Relaxed structures from a DFT study of Be on Sn's site in Zn2SnO4 (P4122)

They can include metastable forms and reference structures, such as a clean host or a free molecule. Learned potentials proposed many of the starting structures, and made any amorphous part.

A periodic cell (BeO64Sn15Zn32), relaxed in DD-RSH-CAM with forces of up to 0.24 eV/Å left:
112
Lattice="6.133 6.133 -8.6148 6.133 -6.133 -8.6148 -6.133 6.133 -8.6148" pbc="T T T"
Zn 4.751 6.138 -23.729
O 4.587 3.247 -21.697
O 4.565 6.05 -21.621
Zn 6.134 4.74 -21.541
O 7.72 3.198 -21.416
Zn 4.581 7.66 -20.465
O 2.959 4.556 -19.502
Sn 1.565 3.02 -19.36
Sn 7.565 3.058 -19.376
O 6.207 4.54 -19.406
O 6.181 1.577 -19.316
O 9.044 1.59 -19.262
O 2.937 7.721 -19.275
Zn 4.556 4.495 -18.265
O 7.604 0.118 -17.271
Zn 5.973 1.511 -17.265
O 1.655 2.805 -17.272
O 7.67 2.936 -17.328
O 1.581 6.208 -17.273
O 1.643 9.088 -17.336
O 10.693 0.147 -17.203
O 2.683 0.176 -17.184
Sn 9.129 1.442 -17.218
O 4.553 6.184 -17.171
Zn 0.011 7.528 -17.239
Sn 3.075 7.555 -17.225
O 4.36 2.813 -17.096
Be 2.909 1.873 -16.792
Zn 1.554 4.543 -16.159
Zn 7.656 4.594 -16.157
O 5.966 1.543 -15.169
O -0.091 1.581 -15.185
O 9.303 1.594 -15.189
O 3.132 1.678 -15.17
O 3.21 7.722 -15.171
Zn 4.59 0.028 -15.069
Sn -1.473 3.061 -15.081
Sn 4.627 3.061 -15.067
O -0.097 4.535 -15.053
Zn -1.374 6.145 -15.09
Zn 4.739 6.123 -15.06
O -0.067 7.731 -15.145
Sn -1.419 9.232 -15.122
O -0.032 10.722 -15.116
O 9.353 -1.565 -15.007
O 5.999 -1.548 -15.05
O 6.013 4.527 -15.044
O 3.213 -1.627 -14.903
O 3.186 4.577 -14.946
Zn 7.622 1.534 -14.025
Zn 1.542 1.552 -13.999
Zn 1.557 7.677 -13.994
O 4.559 -2.949 -12.987
O -1.601 3.178 -13.046
O 4.545 3.219 -13.001
O -1.567 6.012 -13.022
O 7.708 -2.881 -12.853
Sn 3.08 -1.468 -12.875
Zn 6.146 -1.414 -12.913
Sn 9.203 -1.442 -12.95
O 1.579 -0.103 -12.862
O 4.553 -0.095 -12.939
O 7.711 -0.08 -12.878
Zn 0.001 4.721 -12.936
Sn 3.059 4.691 -12.898
Zn 6.133 4.746 -12.904
O 1.565 6.049 -12.853
O 4.558 6.044 -12.935
O 1.575 3.213 -12.804
O 7.699 3.188 -12.833
Zn -1.568 7.681 -11.894
Zn 4.58 1.557 -11.834
O -3.235 7.718 -10.961
O -3.187 4.515 -10.934
O 2.929 4.552 -10.852
O 2.923 -1.6 -10.844
O 6.281 -1.636 -10.768
Zn 1.374 -0.005 -10.754
Zn 7.539 -0.021 -10.769
Sn 1.45 3.07 -10.759
Sn 7.595 3.07 -10.775
O 0.068 4.543 -10.802
Zn 1.353 6.133 -10.754
Zn -4.498 6.209 -10.843
O 6.279 -4.591 -10.651
O 0.085 1.581 -10.717
O 2.926 1.596 -10.658
O 6.234 1.587 -10.713
O 6.323 4.634 -10.747
Zn 4.606 -1.53 -9.7
Zn -1.592 4.46 -9.748
Zn 4.623 4.626 -9.701
Zn 6.051 -4.505 -8.665
O 1.584 0.102 -8.658
O 1.59 2.939 -8.713
O 4.559 0.104 -8.574
Zn -0.005 1.377 -8.605
Sn 3.072 1.47 -8.611
O 4.486 -3.177 -8.517
O -1.577 2.882 -8.494
O 4.557 2.949 -8.542
O -2.032 5.979 -8.522
Zn -4.451 4.543 -7.5
Zn 1.517 4.6 -7.536
O 3.229 1.617 -6.572
O -0.083 1.569 -6.494
O 3.191 -1.607 -6.392
Sn -1.435 3.056 -6.432
Zn 1.578 1.573 -5.374
Sn 3.062 -1.472 -4.361
O 1.577 -0.121 -4.341
Zn -1.511 1.536 -3.177
